compound	symmetry	system	theory	result
anti-CdCl2-type Y2C	-	+3% shear, axes [11-20] and [1-100]	PBEsol	lowest zone-centre optic mode frequency (negative when imaginary) 134.4 cm⁻¹
LaPdMnGe2	I-4m2	(110)-plane biaxial strain: -1%	PBEsol	density of states N(E) averaged over approximately E_F ± 0.2 eV 0.513 states/eV per atom; spin polarization ratio near the Fermi energy -2.56 %; maximum site-projected spin moment 3.324 μ_B; strain-induced change in total energy 2.058 meV atom⁻¹; mean in-plane normal stress in the tension-positive convention -1.793 GPa
Al2BN2P	Imm2	-	r2SCAN	calculated E_g (direct) 1.810 eV
TiMo2Ga9	Fmmm	-	HSEsol	atomic volume 14.6 Å^3/atom